DFT results

Cu₂GeO₄ in C2/c was studied in rev-vdW-DF2, where its calculated E_LUMO − E_HOMO equals 0.000 eV. Within HSE06 hybrid DFT, a neutral missing phosphorus atom (next to 3 Ga and 1 In) in As₂GaIn₂P in Pm (24-atom supercell) is found to have a calculated E_LUMO − E_HOMO of 0.000 eV. Substitutional antimony on the lead site in lead diselenide in I4/mcm (on 1 of 8 sublattice sites) was studied in HSE06 hybrid DFT, where its calculated E_LUMO − E_HOMO equals 0.000 eV. Within vdW-DF-C09, substitutional germanium on the zinc site in sanmartinite (zinc tungstate) (on 1 of 4 sublattice sites) is found to have a calculated E_LUMO − E_HOMO of 1.386 eV. Within DFT-LDA, Pb substituting for Ga in In3GaN4 in P-4m2 (1 in 8) (remark: doubtful: the moment doesn't fit the electron count, so bands are partly filled on this k-mesh) is found to have a calculated E_LUMO − E_HOMO of 0.000 eV. Substitutional zinc on the silver site in Ag₂GeSTe₂ in Cm (on 1 of 12 sublattice sites) was studied in optPBE-vdW, where its calculated E_LUMO − E_HOMO equals 0.000 eV. Substitutional ruthenium on the magnesium site in chalcopyrite magnesium silicon phosphide (on 1 of 10 sublattice sites) was studied in GGA-PBEsol, where its calculated E_LUMO − E_HOMO equals 0.190 eV. Within r2SCAN+rVV10, substitutional thallium on the cadmium site (next to 4 Se) in Cd₂Se₃TeZn₂ in Pm (x_Tl = 25%) is found to have a calculated E_LUMO − E_HOMO of 0.000 eV.